{"formula": "Ta5Nb2Ru7", "sg": "#123", "case": "+1.5% biaxial strain parallel to (001)", "xc": "PBEsol", "ε_zz (z normal to the (001) plane) [%]": -1.724}
{"formula": "CeRhIn5", "sg": "P4/mmm", "case": "-1.2% biaxial strain in the (001) plane", "xc": "PBE", "ε_zz (z normal to the (001) plane) [%]": 0.964}
{"formula": "HfZr3N4", "sg": "P4/mmm", "case": "+2.4% biaxial strain in the (001) plane", "xc": "PBE", "ε_zz (z normal to the (001) plane) [%]": -1.074}
{"formula": "FeNiB2", "sg": "I-4m2", "case": "-2.4% biaxial strain in the (001) plane", "xc": "PBE", "ε_zz (z normal to the (001) plane) [%]": 2.327}
{"formula": "Cs2HgGeBr6", "sg": "P4/mmm", "case": "-1% biaxial strain in the (001) plane", "xc": "PBEsol", "ε_zz (z normal to the (001) plane) [%]": 0.753}
{"formula": "Sn2P", "sg": "I41/amd", "case": "+0.75% biaxial strain in the (001) plane", "xc": "PBEsol", "ε_zz (z normal to the (001) plane) [%]": -0.502}
{"formula": "Y3Si6N11", "sg": "#100", "case": "-1% biaxial strain parallel to (001)", "xc": "PBEsol", "ε_zz (z normal to the (001) plane) [%]": 0.341}
{"formula": "Ti3Ta2Ru4Cu", "sg": "#99", "case": "-0.8% biaxial strain parallel to (001)", "xc": "PBEsol", "ε_zz (z normal to the (001) plane) [%]": 0.767}
{"formula": "Al3As2Sb", "sg": "I-4m2", "case": "-2% biaxial strain in the (001) plane", "xc": "PBE", "ε_zz (z normal to the (001) plane) [%]": 1.869}
{"formula": "FePt2Ni5", "sg": "#123", "case": "+0.75% biaxial strain parallel to (001)", "xc": "PBEsol", "ε_zz (z normal to the (001) plane) [%]": -0.904}
{"formula": "ordered Hf0.5Zr0.5N", "sg": "#123", "case": "+3% biaxial strain parallel to (001)", "xc": "PBEsol", "ε_zz (z normal to the (001) plane) [%]": -1.026}
{"formula": "L10 NiFe", "case": "+2% biaxial strain parallel to (001)", "xc": "PBEsol", "ε_zz (z normal to the (001) plane) [%]": -1.990}